Computed values

1. monoclinic ZrO<sub>2</sub> (#14), Ti atom occupying a Zr lattice site neighboring an Y atom occupying a Zr lattice site, charge 0, spin 1/2, about C1 symmetry, nucleus: Ti with 6 O at 1.85 to 2.14 Å, part of the defect, 2.85 Å from the atom with the most spin: HSE06 (remark: transition-metal guests' couplings missed their lab check; a lower, rearranged state exists) isotropic hyperfine parameter a for ⁴⁷Ti 1.09 MHz, ⁴⁷Ti anisotropic hyperfine coupling b (A∥ = a + 2b) 0.07 MHz
2. pristine monoclinic HfO<sub>2</sub>(-111), one impact of a neutral 25 eV N atom, 0 K slab, normal-incidence trajectory whose line lies 0.80 Å from O 1.2 Å under the top and 1.59 Å from Hf 1.2 Å under the top: r2SCAN molecular dynamics (remark: the total energy wasn't well conserved; one trajectory, not a mean) final KE of the retained atoms (t = 376 fs) 9.22 eV, increase in potential energy at the end of the 376 fs run 7.35 eV, dissipated energy E<sub>diss</sub> from damping that mimics the surrounding solid (end of run, 376 fs) 9.01 eV
3. amorphous oxide of In and Zn in the atomic ratio 5:1, O atom (bonded to 4 In; 2.98 Å from the defect) at interstitial H (charge -1; as H on metal; nearest metals In at 1.8 Å, In at 2.1 Å, In at 2.8 Å, In at 3.1 Å and In at 3.2 Å): LAK on r2SCAN geometries (remark: such values missed their lab check; a learned potential made the glass; usually not the lowest form at this charge) nuclear quadrupole coupling constant C_Q of ¹⁷O 1.67 MHz
4. In-Ga-Zn oxide (amorphous, 3:1:1 metal atomic ratio), In atom (bonded to 6 O; 3.97 Å from the defect) at an O vacancy (charge +2; the missing O was bonded to 4 In; nearest metals In at 2.2 Å, In at 2.4 Å, In at 2.5 Å, In at 2.8 Å and Zn at 3.3 Å): LAK on r2SCAN geometries (remark: such values missed their lab check, which had only other elements; a learned potential made the glass; includes a lasting rearrangement of the glass) QCC C_Q for In-115 97 MHz
5. RhAl (Pm-3m), Sn on Al's site: PBEsol on r2SCAN geometries (remark: not checked against measurements) defect formation energy of dissolved Sn, chemical potentials fixed by bulk Sn and bulk Al 2.20 eV
6. amorphous GeS2, one HF molecule, at one cell's bottleneck, centred 2.37 Å from the nearest atom of the undisturbed glass, closest contact H to S 2.02 Å, at the transition state: r2SCAN+rVV10 (remark: a learned potential made the glass) guest harm. vib. freq. (highest, glass fixed) 3420 cm^-1, ω<sub>harm</sub> of the guest (2nd highest mode, fixed host) 600 cm^-1, 3rd highest harmonic normal-mode frequency of the gas species with the glass network fixed 530 cm^-1, 4th highest harmonic frequency of the guest (host atoms fixed) 220 cm^-1, 5th highest harmonic frequency of the guest (host atoms fixed) 110 cm^-1
7. anatase (TiO<sub>2</sub>), Fe atom occupying a Ti lattice site, spin-polarized, total moment 4 μB at charge state 0 and 5 μB at charge state -1: HISS (remark: such values missed their lab check) classical (Franck-Condon) emission energy for radiative electron capture at charge 0 1.90 eV, vertical photoionization energy for electron emission from charge state -1 4.37 eV
8. Ga-doped InAs (F-43m, 5.6×10²⁰ cm⁻³, 3.12% of In sites substituted), periodically repeated neutral impurity, at the pure host's r2SCAN+rVV10 lattice constants, SOC not included: TASK on r2SCAN geometries (remark: not checked against measurements) energy shift of the top of the valence band on doping, with the cores of the host atoms lined up -0.007 eV, unfolded spectral weight of the valence band maximum 99 %, Ga share of the VB edge 0.5 %, ΔE<sub>CBM</sub> (doped minus undoped, host cores aligned) -0.036 eV, unfolded weight at the conduction band edge E<sub>c</sub> 99 %, Ga-projected weight of the conduction-band edge 2.5 %
9. silicon vacancy near the interface of silicon pseudomorphic to Si<sub>0.75</sub>Ge<sub>0.25</sub>(001), 2.1 Å from interface 1 on the Si<sub>0.75</sub>Ge<sub>0.25</sub> side, site with 4 Si neighbors: TASK (remark: one site in one model; shallow levels aren't counted; a nearby site is lower; a lower state of another sort isn't counted) energetically favoured charge state with E<sub>F</sub> at the top of the Si<sub>0.75</sub>Ge<sub>0.25</sub> valence band 0.00 e, stable defect charge state at E<sub>F</sub> = E<sub>C</sub> of Si<sub>0.75</sub>Ge<sub>0.25</sub> -2 e
10. reaction Ir(CH2CHCHCH2)(Cp)* → Ir(CH2CHCHCH2)* + (Cp)* on Ir(211) precovered with 7.7 O per nm², in-plane cell area 1.82 nm²: rev-vdW-DF2 (remark: the barrier may be too high, as the path starts above the reactants' lowest state; DFT didn't follow the whole path) Ir-C separation at the saddle point for the dissociating bond 2.16 Å, ν‡ (magnitude of the imaginary frequency, fixed slab) 122 cm^-1, transition-state net Bader charge of the adsorbate 0.21 e, ZPE correction to the forward barrier -0.09 eV
11. aqueous cleavage of the Si-O bond of Si-OH at a corner of the cube Si8O12, whose other corners bear H (a cluster model of SiO2) by F⁻, 1 M etchant, 3 more waters treated explicitly, associative channel: LC-ωPBE-D3(BJ)/SMD//B3LYP-D4 (remark: this method missed its lab check; the change with temperature is unreliable) log10 of the Eyring rate constant per bond (s⁻¹) at 80 °C and 1 M etchant -6.7
12. α-cristobalite SiO<sub>2</sub>(101) surface with 4.9 single silanol groups per nm², gain peak (mostly the scissor of NH2 bonded to N) in the infrared difference spectrum (after less before, reacting groups only, field normal to the surface, 20 cm-1 line width) of the step O-MoCl4* + N2H4 → O-MoCl3(NHNH2)* + HCl (earlier: MoCl5 binds at O-H and loses Cl as HCl), in-plane cell area of 1.6 nm²: r2SCAN+rVV10 (remark: such values missed their lab check in r2SCAN+rVV10; the product may have lower forms) harmonic frequency 1649 cm^-1
13. breaking of the Si-O bond in a cluster model of SiO<sub>2</sub>, Si(OSiH<sub>3</sub>)<sub>2</sub>(OH)-OSiH<sub>3</sub>, by H<sub>3</sub>PO<sub>4</sub> with H<sub>3</sub>O⁺ participation in the aqueous phase, 3 additional explicit water molecules, 1 M preassociated etchant, associative pathway: LC-ωPBE-D3(BJ)/SMD//B3LYP-D4 (remark: this method missed its lab check) largest free energy barrier at 25 °C measured from the reactants or any preceding minimum 74.0 kJ/mol, log10 of the per-bond transition state theory rate in s⁻¹ at 25 °C with 1 M preformed etchant complex -0.2
14. Li-doped CdTe (F-43m, 4.5×10²⁰ cm⁻³, 3.12% of Cd sites substituted), periodically repeated neutral dopants, r2SCAN+rVV10 lattice constants of the pristine host, site symmetry -43m: r²SCAN (remark: not checked against measurements) mean bond distance between the lithium atom and its first neighbours 2.731 Å, off-site displacement of the lithium atom 0.00 Å, mean NN distance d<sub>NN</sub> of the replaced atom (undoped host) 2.822 Å
15. a single Bi adatom on Rh(100): r2SCAN+rVV10 (remark: this method missed its lab check on barriers; the program warned about an electronic state) lowest hopping diffusion barrier 0.903 eV
16. HCl adsorbed on Ni-terminated δ-Ni2Si(100) (axes b < a < c) precovered with 2.9 PF3 per nm², 1.05 nm² cell: optB88-vdW//rev-vdW-DF2 (remark: the same calculation in rev-vdW-DF2 missed its lab check on clean surfaces; an adsorbed state may be short-lived) change in E<sub>ads</sub> with respect to the pristine surface (positive = less strongly bound) -0.05 eV